DFT results

compound	case	functional	∠(Cl–V–S)_max [deg]
gaseous VCl3(SMe)⁺	singlet, cation of: trichloro(methanethiolato)vanadium	ωB97X-D3(BJ)	107